First-principles data

crystal & space group & functional & result \\
\hline
RhMg$_{2}$Ca & Cmcm, no. 63 & DFT-r2SCAN & ⟨V$_{Bader}$⟩(Ca) 15.7 Å³; ⟨V$_{Bader}$⟩(Mg) 12.4 Å³; ⟨V$_{Bader}$⟩(Rh) 48.2 Å³ \\
La$_{2}$Ca$_{3}$Si$_{4}$ & P2$_{1}$/c, no. 14 & DFT-r2SCAN & ratio of bulk modulus to shear modulus 1.37; longitudinal sound velocity v$_{L}$ 5.44 km s⁻¹; v$_{t}$ 3.31 km s⁻¹; average sound speed v$_{avg}$ 3.66 km s⁻¹; Debye temperature 367 K; minimum phonon thermal conductivity 0.76 W/(m·K) \\
Mg4NiAu3 & P4/mmm & DFT-r2SCAN & nearest-neighbour Mg–Ni distance 2.68 Å; nearest-neighbour Mg–Au distance 2.78 Å \\
YAu2InGa & P4/nmm & DFT-r2SCAN & elastic stiffness C11 123 GPa; elastic stiffness C12 79.0 GPa; elastic stiffness C13 88.6 GPa; elastic stiffness C33 150 GPa; elastic stiffness C44 26.2 GPa; elastic stiffness C66 30.5 GPa \\